{"compound": "surface reaction CH3OH(ads) → CH3O(ads) + H(ads) on ScSi(010) with mixed Sc/Si termination (c < a < b)", "method": "harmonic transition-state theory on rev-vdW-DF2", "remark": "this method missed its lab check on barriers", "log10 of the forward rate constant in s⁻¹ at 200 °C": 9.9, "log10 of the forward rate constant in s⁻¹ at 300 °C": 10.3, "log10 of the forward rate constant in s⁻¹ at 400 °C": 10.6, "log₁₀(k_−1/s⁻¹), reverse step, per site with θ = 1 for each reacting adsorbate, T = 300 °C": -2.0, "log10 of the reaction probability per gas-surface collision at 300 °C": 0.0}
{"compound": "reaction Rh(C2H4)2(Cp)* → Rh(C2H4)(Cp)* + C2H4* on Rh(111) precovered with 5.1 O per nm²", "system": "supercell area of 1.57 nm²", "method": "harmonic transition-state theory on rev-vdW-DF2", "remark": "this method missed its lab check on clean surfaces' barriers; only an estimate, as no saddle converged; may be too fast, as any rise to the separated fragments isn't counted", "log10 of the forward rate constant in s⁻¹ at 200 °C": -0.5, "log10 of the forward rate constant in s⁻¹ at 300 °C": 2.2, "log10 of the forward rate constant in s⁻¹ at 400 °C": 4.1}
{"compound": "dissociation of adsorbed Si2H6 into 2 adsorbed SiH3 on Ru(0001) at an acac precoverage of 1.9 nm⁻²", "system": "1.59 nm² cell, acac: acetylacetonate", "method": "harmonic transition-state theory on optB88-vdW//rev-vdW-DF2", "remark": "the same calculation in rev-vdW-DF2 missed its lab check on clean surfaces' barriers; an adsorbate has partly split; it may split as it lands; the barrier may be too high, as the path starts above the reactants' lowest state; an earlier saddle may be higher", "log10 of the forward rate constant in s⁻¹ at 200 °C": 3.2, "log10 of the forward rate constant in s⁻¹ at 300 °C": 4.9, "log10 of the forward rate constant in s⁻¹ at 400 °C": 6.0}
{"compound": "(CH3)2NNH2(ad) → CH3N(CH2)NH2(ad) + H(ad) on EtCp/Mo(110) (EtCp precoverage 2.3 × 10¹⁴ cm⁻²)", "system": "supercell area of 1.75 nm²", "method": "harmonic transition-state theory on r2SCAN+rVV10//rev-vdW-DF2", "remark": "the same calculation in rev-vdW-DF2 missed its lab check on clean surfaces' barriers; may be too fast, as any rise to the separated fragments isn't counted", "log10 of the forward rate constant in s⁻¹ at 200 °C": 6.5, "log10 of the forward rate constant in s⁻¹ at 300 °C": 7.4, "log10 of the forward rate constant in s⁻¹ at 400 °C": 8.1}
{"compound": "the reaction Si3H8* → SiH3SiH2SiH2* + H* on Ni/Si-terminated NiSi(111) precovered with 1.7 CH2CHCH2 per nm²", "system": "1.16 nm² cell", "method": "harmonic transition-state theory on rev-vdW-DF2", "remark": "this method missed its lab check on clean surfaces' barriers; the saddle has no imaginary mode on a rigid slab; the saddle is mainly another motion than the bond's breaking", "log10 of the forward rate constant in s⁻¹ at 200 °C": 11.1, "log10 of the forward rate constant in s⁻¹ at 300 °C": 11.3, "log10 of the forward rate constant in s⁻¹ at 400 °C": 11.4, "log₁₀(k_−1/s⁻¹), reverse step, per site with θ = 1 for each reacting adsorbate, T = 300 °C": 1.5}
{"compound": "dissociation of adsorbed Hf(N(CH3)2)3(Cp) into adsorbed Hf(N(CH3)2)3 and adsorbed Cp on Hf/N-terminated HfN(100)", "method": "harmonic transition-state theory on rev-vdW-DF2", "remark": "this method missed its lab check on barriers; a much lower path may exist; only an estimate, as no saddle converged", "log10 of the forward rate constant in s⁻¹ at 200 °C": 2.2, "log10 of the forward rate constant in s⁻¹ at 300 °C": 4.4, "log10 of the forward rate constant in s⁻¹ at 400 °C": 5.9, "log₁₀(k_−1/s⁻¹), reverse step, per site with θ = 1 for each reacting adsorbate, T = 300 °C": -7.3, "log10 of the reaction probability per gas-surface collision at 300 °C": 0.0}
{"compound": "dissociation of adsorbed SiCl4 into adsorbed SiCl3 and adsorbed Cl on the Si-terminated (011) surface of IrSi (b < a < c setting) precovered with 7.6 Si per nm²", "system": "supercell area of 1.57 nm²", "method": "harmonic transition-state theory on RPBE//rev-vdW-DF2", "remark": "the saddle is mainly another motion than the bond's breaking; may be too fast, as any rise to the separated fragments isn't counted; the reactant is unbound in this method, so this means little", "log10 of the forward rate constant in s⁻¹ at 200 °C": 4.6, "log10 of the forward rate constant in s⁻¹ at 300 °C": 5.9, "log10 of the forward rate constant in s⁻¹ at 400 °C": 6.8}
{"compound": "Ir(CH2CHCH2)3(ads) → Ir(CH2CHCH2)2(ads) + CH2CHCH2(ads) on O-covered Ir(211), initial O coverage 7.7 atoms nm⁻²", "system": "supercell area of 1.82 nm²", "method": "harmonic transition-state theory on r2SCAN+rVV10//rev-vdW-DF2", "remark": "the same calculation in rev-vdW-DF2 missed its lab check on clean surfaces' barriers; may be too fast, as any rise to the separated fragments isn't counted", "log10 of the forward rate constant in s⁻¹ at 200 °C": 8.1, "log10 of the forward rate constant in s⁻¹ at 300 °C": 8.8, "log10 of the forward rate constant in s⁻¹ at 400 °C": 9.3, "base-10 logarithm of the reaction probability per incident gas molecule at 300 °C, if not blocked by the layer": 0.0}
{"compound": "transfer of one hydrogen atom from CoH(PF3)4* to the surface, leaving Co(PF3)4*, on Co/Si-terminated CoSi(100) with Si preadsorbed at an areal density of 12.8 nm⁻²", "system": "supercell area of 1.56 nm²", "method": "harmonic transition-state theory on optB88-vdW//rev-vdW-DF2", "remark": "the same calculation in rev-vdW-DF2 missed its lab check on clean surfaces' barriers; no saddle was found on the path", "log10 of the forward rate constant in s⁻¹ at 200 °C": 10.2, "log10 of the forward rate constant in s⁻¹ at 300 °C": 10.8, "log10 of the forward rate constant in s⁻¹ at 400 °C": 11.2, "log₁₀(k_−1/s⁻¹), reverse step, per site with θ = 1 for each reacting adsorbate, T = 300 °C": 2.9, "log10 of the reaction probability per gas-surface collision at 300 °C": 0.0}
{"compound": "reaction AlH(iPr-amd)* → AlH* + iPr-amd* on Al-terminated NiAl(100)", "system": "iPr-amd: N,N'-diisopropylacetamidinate", "method": "harmonic transition-state theory on RPBE//rev-vdW-DF2", "remark": "the barrier may be too low, as DFT didn't follow the whole path", "log10 of the forward rate constant in s⁻¹ at 200 °C": 8.9, "log10 of the forward rate constant in s⁻¹ at 300 °C": 9.9, "log10 of the forward rate constant in s⁻¹ at 400 °C": 10.5, "log₁₀(k_−1/s⁻¹), reverse step, per site with θ = 1 for each reacting adsorbate, T = 300 °C": 0.2}
{"compound": "the reaction COOH* → CO* + OH* on Si/Ti-terminated Ti5Si3(0001)", "method": "harmonic transition-state theory on rev-vdW-DF2", "remark": "this method missed its lab check on barriers; the program warned about an electronic state", "log10 of the forward rate constant in s⁻¹ at 200 °C": 11.4, "log10 of the forward rate constant in s⁻¹ at 300 °C": 11.6, "log10 of the forward rate constant in s⁻¹ at 400 °C": 11.8, "log₁₀(k_−1/s⁻¹), reverse step, per site with θ = 1 for each reacting adsorbate, T = 300 °C": -8.2}
{"compound": "the reaction Mo((CH3)3CN)2(N(CH3)2)2* → Mo((CH3)3CN)2(CH3NCH2)(N(CH3)2)* + H* on Si-terminated tetragonal MoSi2(112) precovered with 4.8 CH3 per nm²", "system": "1.65 nm² cell", "method": "harmonic transition-state theory on optB88-vdW//rev-vdW-DF2", "remark": "the same calculation in rev-vdW-DF2 missed its lab check on clean surfaces' barriers; the barrier may be too high, as the path starts above the reactants' lowest state; the surface itself rearranges; the layer rearranges into a higher form than its reference, and a lower one may exist; may be too fast, as any rise to the separated fragments isn't counted", "log10 of the forward rate constant in s⁻¹ at 200 °C": -6.4, "log10 of the forward rate constant in s⁻¹ at 300 °C": -3.3, "log10 of the forward rate constant in s⁻¹ at 400 °C": -1.0, "base-10 logarithm of the reaction probability per incident gas molecule at 300 °C, if not blocked by the layer": -14.9}
{"compound": "decomposition of adsorbed C2H2 to adsorbed CHC and adsorbed H on silicon-terminated HfSi(210) (indexed with b < c < a)", "method": "harmonic transition-state theory on r2SCAN+rVV10//rev-vdW-DF2", "remark": "the same calculation in rev-vdW-DF2 missed its lab check on barriers; the barrier may be too low, as DFT didn't follow the whole path", "log10 of the forward rate constant in s⁻¹ at 200 °C": 0.1, "log10 of the forward rate constant in s⁻¹ at 300 °C": 2.5, "log10 of the forward rate constant in s⁻¹ at 400 °C": 4.2, "log₁₀(k_−1/s⁻¹), reverse step, per site with θ = 1 for each reacting adsorbate, T = 300 °C": 6.0, "log10 of the reaction probability per gas-surface collision at 300 °C": 0.0}
{"compound": "splitting of surface-bound COH into surface-bound CO and one hydrogen adatom on the silicon/titanium-terminated (131) face of C54 TiSi2 (a-axis shortest, c-axis longest)", "method": "harmonic transition-state theory on RPBE//rev-vdW-DF2", "log10 of the forward rate constant in s⁻¹ at 200 °C": 7.2, "log10 of the forward rate constant in s⁻¹ at 300 °C": 8.2, "log10 of the forward rate constant in s⁻¹ at 400 °C": 8.9, "log₁₀(k_−1/s⁻¹), reverse step, per site with θ = 1 for each reacting adsorbate, T = 300 °C": -0.5}
{"compound": "reaction Si3H8* → SiH3SiH2* + SiH3* on Ru/Si-terminated CsCl-type RuSi(110) precovered with 7.2 Cl per nm²", "system": "supercell area of 0.97 nm²", "method": "harmonic transition-state theory on rev-vdW-DF2", "remark": "this method missed its lab check on clean surfaces' barriers; the surface itself rearranges; the layer rearranges into a higher form than its reference, and a lower one may exist; it may split as it lands; only an estimate, as no saddle converged", "log10 of the forward rate constant in s⁻¹ at 200 °C": 4.9, "log10 of the forward rate constant in s⁻¹ at 300 °C": 6.2, "log10 of the forward rate constant in s⁻¹ at 400 °C": 7.2}
{"compound": "reaction HCl* → Cl* + H* on Al-terminated γ-TiAl(110) precovered with 11.0 Cl per nm²", "system": "supercell area of 1.37 nm²", "method": "harmonic transition-state theory on RPBE//rev-vdW-DF2", "remark": "the surface itself rearranges; the layer rearranges into a lower form than its reference; the layer has a lower arrangement that the search missed; counts from the reactant's rearranged layer; the top may be too high, as its layer is in a higher form than the reactant's; may include a further rebuilding of the surface; the layer is metastable", "log10 of the forward rate constant in s⁻¹ at 200 °C": -21.8, "log10 of the forward rate constant in s⁻¹ at 300 °C": -16.1, "log10 of the forward rate constant in s⁻¹ at 400 °C": -12.0}
{"compound": "reaction Al(CH3)2Cl* → Al(CH3)Cl* + CH3* on Al-terminated θ-CuAl2(001) precovered with 3.8 (Cp) per nm²", "system": "supercell area of 1.83 nm²", "method": "harmonic transition-state theory on r2SCAN+rVV10//rev-vdW-DF2", "remark": "the same calculation in rev-vdW-DF2 missed its lab check on clean surfaces' barriers; the surface itself rearranges; an adsorbed state may be short-lived; the barrier may be far too high, as the path may not begin at the reactant's lowest pose; the layer rearranges into a higher form than its reference, and a lower one may exist; the search may have missed a lower arrangement of the layer; may be too fast, as any rise to the separated fragments isn't counted", "log10 of the forward rate constant in s⁻¹ at 200 °C": -6.7, "log10 of the forward rate constant in s⁻¹ at 300 °C": -3.6, "log10 of the forward rate constant in s⁻¹ at 400 °C": -1.5}
{"compound": "reaction Ru(acac)2(CO)2* → Ru(acac)(CO)2* + acac* on Al/Ru-terminated RuAl(110)", "system": "acac: acetylacetonate", "method": "harmonic transition-state theory on RPBE//rev-vdW-DF2", "remark": "DFT didn't follow the whole path; the reactant is unbound in this method, so this means little", "log10 of the forward rate constant in s⁻¹ at 200 °C": 6.9, "log10 of the forward rate constant in s⁻¹ at 300 °C": 8.0, "log10 of the forward rate constant in s⁻¹ at 400 °C": 8.8}
{"compound": "HCl dissociation (HCl* → Cl* + H*) on TaSi2(10-12), Si terminated, at a Cl precoverage of 9.2 per nm²", "system": "supercell area of 1.53 nm²", "method": "harmonic transition-state theory on r2SCAN+rVV10//rev-vdW-DF2", "remark": "the same calculation in rev-vdW-DF2 missed its lab check on clean surfaces' barriers; the surface itself rearranges; the layer has a lower arrangement that the search missed; the layer rearranges into a higher form than its reference, and a lower one may exist; may include a further rebuilding of the surface; the layer is metastable", "log10 of the forward rate constant in s⁻¹ at 200 °C": -1.3, "log10 of the forward rate constant in s⁻¹ at 300 °C": 0.9, "log10 of the forward rate constant in s⁻¹ at 400 °C": 2.5}
{"compound": "H2* dissociation to 2 H* on CoAl(110) (Al/Co termination, 7.7 CH3/nm² precoverage)", "system": "supercell area of 0.91 nm²", "method": "harmonic transition-state theory on r2SCAN+rVV10//rev-vdW-DF2", "remark": "the same calculation in rev-vdW-DF2 missed its lab check on clean surfaces' barriers; it may split as it lands; the slab's lower magnetic state isn't used", "log10 of the forward rate constant in s⁻¹ at 200 °C": -1.3, "log10 of the forward rate constant in s⁻¹ at 300 °C": 0.7, "log10 of the forward rate constant in s⁻¹ at 400 °C": 2.0}
{"compound": "CH2CHCH2(ads) → CH2CHCH(ads) + H(ads) on Al-terminated Ni2Al3(10-11)", "method": "harmonic transition-state theory on RPBE//rev-vdW-DF2", "log10 of the forward rate constant in s⁻¹ at 200 °C": 1.0, "log10 of the forward rate constant in s⁻¹ at 300 °C": 3.2, "log10 of the forward rate constant in s⁻¹ at 400 °C": 4.8, "log₁₀(k_−1/s⁻¹), reverse step, per site with θ = 1 for each reacting adsorbate, T = 300 °C": 3.3}
{"compound": "dissociation of adsorbed AlH(CH3)2 into adsorbed AlH(CH3) and CH3 on the Al/Sc-terminated Al3Sc(111) surface bearing 8.6 Br atoms per nm²", "system": "supercell area of 1.16 nm²", "method": "harmonic transition-state theory on r2SCAN+rVV10//rev-vdW-DF2", "remark": "the same calculation in rev-vdW-DF2 missed its lab check on clean surfaces' barriers; no saddle, and the path may rise further", "log10 of the forward rate constant in s⁻¹ at 200 °C": -1.7, "log10 of the forward rate constant in s⁻¹ at 300 °C": 1.3, "log10 of the forward rate constant in s⁻¹ at 400 °C": 3.3, "base-10 logarithm of the reaction probability per incident gas molecule at 300 °C, if not blocked by the layer": -8.9}
{"compound": "Si2Cl6* dissociation into SiCl2SiCl3* and Cl* on Si-terminated NbSi2(10-12) with 13.7 preadsorbed F atoms per nm²", "system": "supercell area of 1.53 nm²", "method": "harmonic transition-state theory on r2SCAN+rVV10//rev-vdW-DF2", "remark": "the same calculation in rev-vdW-DF2 missed its lab check on clean surfaces' barriers; the surface itself rearranges; may include a further rebuilding of the surface; may be too fast, as any rise to the separated fragments isn't counted", "log10 of the forward rate constant in s⁻¹ at 200 °C": -12.0, "log10 of the forward rate constant in s⁻¹ at 300 °C": -7.8, "log10 of the forward rate constant in s⁻¹ at 400 °C": -4.9, "base-10 logarithm of the reaction probability per incident gas molecule at 300 °C, if not blocked by the layer": -20.1}
{"compound": "reaction Mo((CH3)3CNH)((CH3)3CN)N* → Mo((CH3)3CN)2N* + H* on Mo/N-terminated β-Mo2N(001)", "method": "harmonic transition-state theory on rev-vdW-DF2", "remark": "this method missed its lab check on barriers; the program warned about an electronic state; the barrier may be far too high, as the path may not begin at the reactant's lowest pose", "log10 of the forward rate constant in s⁻¹ at 200 °C": 2.4, "log10 of the forward rate constant in s⁻¹ at 300 °C": 4.3, "log10 of the forward rate constant in s⁻¹ at 400 °C": 5.7, "log₁₀(k_−1/s⁻¹), reverse step, per site with θ = 1 for each reacting adsorbate, T = 300 °C": 3.2}
{"compound": "reaction HCl* → Cl* + H* on Ni-terminated δ-Ni2Si(100) (axes b < a < c) precovered with 3.8 SiCl per nm²", "system": "supercell area of 1.05 nm²", "method": "harmonic transition-state theory on optB88-vdW//rev-vdW-DF2", "remark": "the same calculation in rev-vdW-DF2 missed its lab check on clean surfaces' barriers", "log10 of the forward rate constant in s⁻¹ at 200 °C": 11.8, "log10 of the forward rate constant in s⁻¹ at 300 °C": 11.8, "log10 of the forward rate constant in s⁻¹ at 400 °C": 11.9, "log₁₀(k_−1/s⁻¹), reverse step, per site with θ = 1 for each reacting adsorbate, T = 300 °C": 6.5}
{"compound": "reaction Co(acac)2* → Co(CH3C(O)CC(CH3)O)(acac)* + H* on Co/Si-terminated CoSi2(110)", "system": "acac: acetylacetonate", "method": "harmonic transition-state theory on optB88-vdW//rev-vdW-DF2", "remark": "the same calculation in rev-vdW-DF2 missed its lab check on barriers", "log10 of the forward rate constant in s⁻¹ at 200 °C": 1.8, "log10 of the forward rate constant in s⁻¹ at 300 °C": 3.9, "log10 of the forward rate constant in s⁻¹ at 400 °C": 5.5, "log₁₀(k_−1/s⁻¹), reverse step, per site with θ = 1 for each reacting adsorbate, T = 300 °C": 8.3, "log10 of the reaction probability per gas-surface collision at 300 °C": 0.0}
{"compound": "loss of one H atom from adsorbed WO(C2H5)F3 to the W(110) surface, leaving WO(C2H4)F3* and H*", "method": "harmonic transition-state theory on RPBE//rev-vdW-DF2", "log10 of the forward rate constant in s⁻¹ at 200 °C": 6.2, "log10 of the forward rate constant in s⁻¹ at 300 °C": 7.4, "log10 of the forward rate constant in s⁻¹ at 400 °C": 8.2, "log₁₀(k_−1/s⁻¹), reverse step, per site with θ = 1 for each reacting adsorbate, T = 300 °C": 0.0}
{"compound": "reaction SiH2Cl2* → SiHCl2* + H* on Si-terminated MnP-type RhSi(011) (axes b < a < c) precovered with 4.4 PF3 per nm²", "system": "supercell area of 1.58 nm²", "method": "harmonic transition-state theory on r2SCAN+rVV10//rev-vdW-DF2", "remark": "the same calculation in rev-vdW-DF2 missed its lab check on clean surfaces' barriers", "log10 of the forward rate constant in s⁻¹ at 200 °C": 9.1, "log10 of the forward rate constant in s⁻¹ at 300 °C": 9.4, "log10 of the forward rate constant in s⁻¹ at 400 °C": 9.6, "log₁₀(k_−1/s⁻¹), reverse step, per site with θ = 1 for each reacting adsorbate, T = 300 °C": 7.4, "base-10 logarithm of the reaction probability per incident gas molecule at 300 °C, if not blocked by the layer": -3.7}
{"compound": "reaction NiCp(NO)* → Ni(Cp)* + NO* on Si-terminated NiSi2(111) precovered with 5.2 I per nm²", "system": "supercell area of 1.15 nm²", "method": "harmonic transition-state theory on rev-vdW-DF2", "remark": "this method missed its lab check on clean surfaces' barriers; an adsorbed state may be short-lived; may be too fast, as any rise to the separated fragments isn't counted", "log10 of the forward rate constant in s⁻¹ at 200 °C": 8.0, "log10 of the forward rate constant in s⁻¹ at 300 °C": 9.0, "log10 of the forward rate constant in s⁻¹ at 400 °C": 9.7}
{"compound": "the reaction Ir(CH3C(O)CHC(CH2)O)(acac)* → Ir(acac)* + CH3C(O)CHC(CH2)O* on Al/Ir-terminated IrAl(110)", "system": "acac: acetylacetonate", "method": "harmonic transition-state theory on r2SCAN+rVV10//rev-vdW-DF2", "remark": "the same calculation in rev-vdW-DF2 missed its lab check on barriers", "log10 of the forward rate constant in s⁻¹ at 200 °C": 5.6, "log10 of the forward rate constant in s⁻¹ at 300 °C": 7.1, "log10 of the forward rate constant in s⁻¹ at 400 °C": 8.1, "log₁₀(k_−1/s⁻¹), reverse step, per site with θ = 1 for each reacting adsorbate, T = 300 °C": 5.3}